{"formula": "InCu2", "sg": "Cmcm", "case": "(0 0 1) surface, film thickness 6.4 Å", "xc": "HSE06", "work function Φ [eV]": 4.3}
{"formula": "portlandite CaH2O2", "case": "neutral Ca self-interstitial, 70-atom supercell", "xc": "DD-r2SCANH", "remark": "doubtful: a hybrid seldom loses a moment, so this one has probably kept a false state from its start", "computed maximum gap around the Fermi energy [eV]": 6.899, "total magnetic moment per cell [μ_B]": 0.000, "highest spin moment of any atom [μ_B]": 0.000}
{"formula": "Mn3Si", "sg": "Pmmn", "case": "(1 0 0) surface, film thickness 4.1 Å", "xc": "r²SCAN", "remark": "doubtful: it includes the strain energy of another functional's geometry", "γ_surf [J/m2]": 2.1}
{"formula": "Zn2Hg2CdTe5", "sg": "Cm", "case": "neutral Hg vacancy (site 1 of 2), vs. pure elements, 30 atoms/cell", "xc": "PET-OMAD-S+D3(BJ) (machine-learned potential)", "formation energy E_f [eV]": 1.3}
{"formula": "Ga7PSb6", "sg": "P1", "case": "neutral Ga vacancy (site 1 of 7), 28-atom cell", "xc": "r²SCAN", "average outward breathing displacement of the defect's nearest neighbours [Å]": -0.211, "largest atomic shift in the host crystal [Å]": 0.309}
{"formula": "Ti4CoZn3", "sg": "P4/mmm", "case": "neutral Co-on-Zn antisite (next to 8 Ti and 6 Zn), 32-atom cell, from the pure elements", "xc": "GGA-PBEsol", "remark": "doubtful", "formation energy E_f [eV]": -0.1}
{"formula": "ZnCd2Mg2Te5", "sg": "I-4m2", "case": "neutral Te vacancy (next to 4 Cd), vs. pure elements, 50 atoms/cell", "xc": "SevenNet-l3i5+D3(BJ) (machine-learned potential)", "formation energy E_f [eV]": 2.0}
{"formula": "IrNiO4", "sg": "P2/c", "case": "(001) surface, 5.0 Å film", "xc": "HSE06", "remark": "doubtful", "E_vac − E_CBM [eV]": 5.8}
{"formula": "SrAuO2", "sg": "C2/m", "xc": "HSE06", "computed maximum gap around the Fermi energy [eV]": 2.927, "computed energy gap between occupied and unoccupied states [eV]": 2.927}
{"formula": "ordered Ta7W0.5Mo0.5", "sg": "P4/mmm", "xc": "MVS", "D(E) averaged from about 0.4 eV below to about 0.4 eV above EF [states/eV per atom]": 1.095}
{"formula": "MnFePt2Ni4", "sg": "Pmm2", "xc": "rMS-RPBEl", "D(E) averaged from about 0.4 eV below to about 0.4 eV above EF [states/eV per atom]": 0.569, "electron spin polarization in an energy window around EF [%]": -26.31, "highest spin moment of any atom [μ_B]": 3.759}
{"formula": "PuTa2Rh9", "sg": "P-3m1", "xc": "MS-PBEl", "total magnetic moment per atom [μB per atom]": 0.3}
{"formula": "Zn3Pd", "sg": "I4/mmm", "case": "(1 0 0) surface, film thickness 3.7 Å", "xc": "optB88-vdW", "work function Φ [eV]": 4.5}
{"formula": "B20 NiSi", "case": "(0 0 1) surface, film thickness 8.9 Å", "xc": "r²SCAN", "γ_surf [J/m2]": 0.9}
{"formula": "Pt14RhW", "sg": "P4/mmm", "case": "neutral Rh antisite on the Pt site (site 5 of 5), 32-atom supercell", "xc": "GAM", "D(E) averaged from about 0.4 eV below to about 0.4 eV above EF [states/eV per atom]": 1.298}
{"formula": "Co2TmB2C", "sg": "I4/mmm", "xc": "PET-OMat-S (machine-learned potential)", "formation energy from the elements [eV atom⁻¹]": -0.5}
{"formula": "LiKSe", "sg": "P4/nmm", "xc": "vdW-DF2", "elastic tensor component C44 [GPa]": 13.24, "Poisson's ratio (Hill)": 0.246, "longitudinal sound speed in the polycrystalline material [km s⁻¹]": 4.071, "isotropic aggregate VS [km s⁻¹]": 2.364, "θD from the mean sound velocity [K]": 264.7}
{"formula": "ordered Sn0.6Si0.1Ge0.3", "sg": "Imm2", "xc": "HSE06", "D(E) averaged from about 0.4 eV below to about 0.4 eV above EF [states/eV per atom]": 0.057, "mixing energy relative to Sn3Si2 and Sn3Ge2 in the Imma structure [meV/atom]": 2.903}
{"formula": "ZnMgSr", "case": "(001)-oriented slab, film thickness ~8 Å, plane indexed on the ordered lattice", "xc": "N12-SX", "work function Φ [eV]": 2.0}
{"formula": "ordered Ga0.625Al0.375P", "sg": "Cm", "case": "N substitutional on P (site 4 of 8), 1 in every 16 substituted", "xc": "HSE06", "remark": "doubtful: it includes the strain energy of another functional's geometry", "substitution energy [eV]": 1.1}
{"formula": "vacancy-ordered double perovskite Cs2TeBr6", "case": "(1 1 1) surface, film thickness 6.3 Å", "xc": "LDA", "ionization energy [eV]": 6.3}
{"formula": "AgNi2Co3", "sg": "P-6m2", "case": "(11-20) surface, film thickness 6.4 Å", "xc": "GGA-PBEsol", "γ_surf [J/m2]": 2.2}
{"formula": "Hf6N2O", "sg": "P-31m", "xc": "r2SCAN-L", "D(E) averaged from about 0.4 eV below to about 0.4 eV above EF [states/eV per atom]": 0.629}
{"formula": "W2TiMoTe8", "sg": "Pmm2", "case": "neutral Te-on-W antisite (site 1 of 2), 24-atom cell, from the pure elements", "xc": "r2SCAN+rVV10", "formation energy E_f [eV]": 2.6}
{"formula": "HfFe2Si2", "sg": "Pbcm", "case": "(0 1 0) surface, film thickness 10.4 Å", "xc": "vdW-DF-C09", "remark": "doubtful", "D(E) averaged from about 0.2 eV below to about 0.2 eV above EF [states/eV per atom]": 0.611, "electron spin polarization in an energy window around EF [%]": -8.24, "highest spin moment of any atom [μ_B]": 1.250}
{"formula": "NbTaCN", "sg": "P3m1", "case": "(11-20) surface, film thickness 4.5 Å", "xc": "rev-vdW-DF2", "work function Φ [eV]": 4.4}
{"formula": "Ni4HfP2", "sg": "P4_2/mnm", "case": "(0 0 1) surface, film thickness 3.5 Å", "xc": "HSE06", "remark": "doubtful", "computed lowest direct band-gap energy E_dir [eV]": 0.315}
{"formula": "Ag2ZnSiS4", "sg": "Pc", "case": "Sb substituting for Si, 1 in 4", "xc": "r2SCAN+rVV10", "computed maximum gap around the Fermi energy [eV]": 0.890, "computed energy gap between occupied and unoccupied states [eV]": 0.268, "experiment": "undoped Ag2ZnSiS4 (monoclinic, Pc): band gap = 3.28 eV (direct)"}
{"formula": "Ga3Al5P2As6", "sg": "R3m", "case": "neutral H interstitial, 48-atom cell, from the pure elements", "xc": "r²SCAN", "formation energy E_f [eV]": 1.9}
{"formula": "MAX-phase GaMo2C", "xc": "r²SCAN", "cell parameter a [Å]": 3.056, "unit-cell edge length c [Å]": 13.09, "experiment": "a = 3.01, c = 13.18 Å (MAX phase)"}
{"formula": "Ni4PtFe2", "sg": "Cm", "case": "(0 1 0) surface, film thickness 6.4 Å", "xc": "r2SCAN+rVV10", "remark": "doubtful: it includes the strain energy of another functional's geometry", "γ_surf [J/m2]": 2.6}
{"formula": "Sn2Ni3Sb", "sg": "Cmcm", "case": "(1 0 0) surface, film thickness 5.9 Å", "xc": "HSE06", "remark": "doubtful", "D(E) averaged from about 0.2 eV below to about 0.2 eV above EF [states/eV per atom]": 0.284}